DFT results

cluster of 5 Mn atoms on pristine, unpassivated wurtzite ZnO(10-10), lowest form found, unreacted with the surface | DFT-PBEsol (remark: the same calculation in r2SCAN+rVV10 missed its lab check; the intact adatom is only metastable; the flat form isn't level) | energy per atom to break the cluster up completely into isolated adatoms on the surface: 0.30 eV
o-HfO2 (Pca2_1), C-Mg pair (CO–MgHf), charge +2, at a 3-fold site of O, C1 symmetry, local vibrational mode: the 3rd highest of 3 | DFT-r2SCAN (remark: its lab check passed, but had no case like this; may lie within the host's longitudinal optical band) | harmonic vibrational frequency: 804 cm⁻¹ | harmonic vibrational wavenumber after ¹²C → ¹³C isotopic substitution of the defect's C: 799 cm⁻¹
extra O atom at an interstitial site near the amorphous HfO2/amorphous InGaZnO4 interface, 3.8 Å into the amorphous HfO2 from interface 1, bonded to 3 Hf at charge +2, bonded to 1 Ga + 2 Hf + 1 In at charge -2 | TASK (remark: one site in one model; the defect moves or rebonds away from this site; its depth differs with its charge; the same calculation in HSE06 missed its lab check) | effective correlation energy U (negative for negative-U behavior), charge state -1: -1.67 eV
substitutional N at the Si dangling-bond site (three C neighbours) near the interface between Al2O3 and 4H-SiC(0001), 0.9 Å into the 4H-SiC from interface 1, the Si face, (0001), of 4H-SiC against Al2O3 | HISS (remark: one site in one model; not checked against measurements) | passivation reaction energy (negative if exothermic) exchanging atoms with N2 molecules and Si (Fermi level at mid-gap of 4H-SiC): 3.33 eV
Al substitution for Si at the Si-terminated NiSi2(111) ∥ Ti-terminated TiN(111) CSL interface, substituting on the most compressed Si site, one solute atom per 0.88 nm², matched at 7:12 surface cells, rotated by 10.9°, TiN strained by -2.8% and -2.8% | DFT-r2SCAN (remark: not checked against measurements; an idealized interface, with no sites tried inside the TiN) | segregation energy E_seg (zero: solute substituting in bulk NiSi2, negative: bound): 0.28 eV
zero-bias MIM junction of FE Hf0.5Zr0.5O2(001) (Pca2_1) with W(110) on both sides, 8 cation planes thick, ordered alloy, bcc W strained to fit the film, abrupt single-domain model, polarization counted from cubic fluorite, with Sc in place of all the outermost cations and 1/2 O removed for each outermost cation at its top interface, polarized away from the top interface | r²SCAN+rVV10 (remark: not checked against measurements) | film-center-to-bulk ratio of out-of-plane polarization: 94 %
a-Si:H with 10 at.% H (H12Si108 model), one Kr atom, at one cell's bottleneck, in a ring of 16 Si atoms, centred 1.36 Å from the nearest atom of the undisturbed glass, closest contact Kr to H 2.31 Å | r²SCAN+rVV10 (remark: a learned potential made the glass) | distance covered in the barrier-crossing hop: 5.8 angstrom | largest net host-atom displacement for the hop across the barrier: 0.4 angstrom | migration energy Em for that individual jump from its shallower side, computed with coarser settings: 1.85 eV | barrier height of that single hop above the lower of its two minima, at coarser numerical settings: 2.17 eV
protolytic elimination of C2H6 from Ga(C2H5)3 + HBr to form Ga(C2H5)2Br in the gas phase | ωB97X-D3(BJ) | r_Ga–Br (new bond in product 1): 2.31 angstrom | Ga-Br Mayer BO (bond formed, product 1): 1.02 | charge on Ga in the first product from Hirshfeld population analysis: 0.49 e | r_H–C (new bond in product 2): 1.10 angstrom | Mayer bond order (MBO) of the newly formed H–C bond in the second product: 0.98
3C-SiC (F-43m) containing 1.5×10²¹ cm⁻³ of substitutional Se_C (3.12% of the C sublattice), periodic array of neutral dopants, at the undoped r2SCAN lattice, no spin-orbit coupling | DFT-r2SCAN (remark: the same calculation in HSE06 missed its lab check) | optical effective mass for the same electron doping modeled by a rigid Fermi-level shift in the undoped host: 0.413 m₀ | unscreened plasma frequency ħω_p (rigid-band model of the undoped host, same electron density): 3.18 eV
amorphous In-Ga oxide (In:Ga = 1:1), O atom (bonded to 1 In and 2 Ga; 2.68 Å from the defect) at interstitial H (charge -1; as H on metal; nearest metals Ga at 1.5 Å, Ga at 2.6 Å, Ga at 2.9 Å, In at 2.9 Å and Ga at 3.0 Å) | LAK on r²SCAN geometries (remark: such values missed their lab check; a learned potential made the glass; usually not the lowest form at this charge; includes a lasting rearrangement of the glass) | ¹⁷O quadrupolar coupling constant C_Q: 3.89 MHz
a-In–Ga–Zn–O with cation ratio In:Ga:Zn = 2:1:3, O atom (bonded to 4 Zn at 1.96 to 2.02 Å), defect-free, quenched sample 4 | r²SCAN with semicore states (remark: such values missed their lab check; a learned potential made the glass) | ¹⁷O quadrupolar coupling constant C_Q: -2.57 MHz
monoclinic Ga2O3, N-vacancy pair (NO–VO), on the O site with 3 Ga neighbours at a mean 1.91 Å and the O site with 4 Ga neighbours at a mean 2.01 Å, net spin 1 μB at charge 0 and 0 μB at charge -1, in a metastable form at charge -1 | DFT-HSE06 (remark: one charge is never the lowest (negative U); the host also self-traps holes; such energies were too low in their lab check) | vertical luminescence energy for valence-band hole capture, initial defect charge -1: 2.06 eV
bilayer van der Waals heterostructure of MgBr2 on HfSe2 in the antiparallel AbC AcB configuration, sites lettered from the bottom, anions in capitals, strained to a common lattice | rev-vdW-DF2 with spin-orbit coupling (remark: not checked against measurements) | Γ-point valence band edge referenced to the upper vacuum level: -5.440 eV | fraction of the VBM state localized on layer 1 from the bottom: 100 % | fraction of the VBM state localized on layer 2 from the bottom: 0.00 % | M-valley conduction band edge Ec relative to the vacuum level on the upper side: -5.012 eV | layer-projected weight of the conduction band minimum (CBM) on layer 1 from the bottom: 100 % | layer-projected weight of the conduction band minimum (CBM) on layer 2 from the bottom: 0.00 %
Ag adatom at a close-packed Ta(110) step | transition-state theory on RPBE with PBEsol's prefactor (remark: the same calculation in r2SCAN+rVV10 missed its lab check on barriers) | per-path rate constant for hopping along the foot of the step at 25 °C: 1.8e+08 s⁻¹ | per-path rate constant for hopping along the foot of the step at 100 °C: 1.1e+09 s⁻¹ | per-path rate constant for hopping along the foot of the step at 250 °C: 9e+09 s⁻¹ | per-path rate constant for hopping along the foot of the step at 400 °C: 2.9e+10 s⁻¹
the reaction Ru(acac)2(CO)2* → Ru(CH3C(O)CHC(CH2)O)(acac)(CO)2* + H* on Ru(10-15) precovered with 10.6 B per nm², 1.69 nm² cell, acac: acetylacetonate | rev-vdW-DF2 (remark: this method missed its lab check on clean surfaces' barriers; the search may have missed a lower arrangement of the layer) | apparent activation energy relative to the gas-phase reactant: -2.44 eV
θ-Al2O3 (C2/m), Hf-vacancy pair (HfAl–VAl), in the lowest form on its migration path | DFT-PBEsol (remark: a rival form or path lies close; not checked against measurements) | relaxation volume ΔV_rel of the -2 charge state, Fermi energy at the valence band edge: 10.3 Å^3 | relaxation volume of the defect with charge -2, electron chemical potential at the CBM: -4.1 Å^3